Simulation summary

According to transition-state theory on PBEsol, a single Ru adatom at a B step (with a triangular microfacet), with Al in every third site of its edge, of Ru(0001) (remark: the same calculation in r2SCAN+rVV10 missed its lab check on barriers; functionals disagree on its spin; the added element's arrangement is assumed) has a k_hop,down per path (T = 25 °C) of 0.040 s⁻¹, a k_hop,down per path (T = 100 °C) of 24 s⁻¹, a k_hop,down per path (T = 250 °C) of 35000 s⁻¹ and a k_hop,down per path (T = 400 °C) of 2e+06 s⁻¹.

According to HSE06 ΔSCF on r²SCAN+rVV10 geometries, a C atom (bonded to 3 H and Al) of intact adsorbed AlMe3 on OH-terminated m-HfO2(-111) (terminal OH: 2.3 nm⁻², bridging OH: 2.3 nm⁻²) (adsorbed at an areal density of 0.76/nm²) (remark: not checked against measurements) has a chemical shift of the carbon 1s binding energy relative to carbon bound to 3 H and Al in vapour-phase trimethylaluminium of -1.73 eV.